DFT results

transition-state theory on optB88-vdW//r2SCAN+rVV10 run on amorphous SiO2 with 4.1 OH/nm², reaction O-H* + Hf(OiPr)4 → O-Hf(OiPr)3* + iPrOH (Hf(OiPr)4 = tetraisopropoxohafnium) at a full inhibitor layer of bis(dimethylamino)dimethylsilane (bound by SiMe2(NMe2)2 + H* → SiC4H12N* + C2H7N; 2.1 per nm²), surface cell area 1.45 nm², p = 10 Pa (remark: not checked against measurements; an unconfirmed saddle; one patch of a glass that a learned potential made; the separated products may be too high; the slab has a lower form; with estimated vibrations) finished: log10 of the site-normalized net reaction rate in s⁻¹ at 150 °C, with competing channels neglected = 1.3, log10 of the site-normalized net reaction rate in s⁻¹ at 250 °C, with competing channels neglected = 0.1, log10 of the site-normalized net reaction rate in s⁻¹ at 350 °C, with competing channels neglected = -0.7